[r2SCAN+rVV10 with HSE06 band edges] zinc-blende indium arsenide, point defect Ta_i, under the most favourable growth conditions for the dopant, Δμ_Ta = -0.6 eV relative to the elemental phase (remark: a lower state may be missing; the defect may not keep this charge in a larger cell; an unsure finite-size correction; not checked against measurements): formation energy with Fermi level at valence band top (charge +5) = 3.13 eV
[r2SCAN with HSE06 band edges] sapphire (alumina), point defect Si_O, optimal growth conditions for doping, Si at 0 eV and O at -5.51 eV on a chemical-potential scale where the pure elements are 0 (remark: an unsure finite-size correction; not checked against measurements): formation energy with Fermi level at valence band top (charge +5) = -10.84 eV, formation energy with Fermi level at valence band top (charge +4) = -9.85 eV, formation energy with Fermi level at valence band top (charge +3) = -5.48 eV, formation energy with Fermi level in mid gap = 6.37 eV
[r2SCAN with HSE06 band edges] MgO [Fm-3m], interstitial F, in the growth that favours it most, with chemical potentials relative to the elements of -3.34 eV for F (remark: a lower state may be missing; the guest may have taken a host atom's site; not checked against measurements): formation energy with Fermi level at valence band top (charge +1) = 2.19 eV
[r2SCAN with HSE06 band edges] monoclinic ordered In0.125Al0.875N [No. 8], point defect Ta_i, chemically ordered alloy, μ_Ta − μ_Ta(element) = -3.05 eV (remark: a lower state may be missing; an unsure finite-size correction; not checked against measurements): formation energy with Fermi level at valence band top (charge +4) = 1.49 eV, formation energy with Fermi level at valence band top (charge +3) = 3.24 eV, formation energy with Fermi level in mid gap = 10.04 eV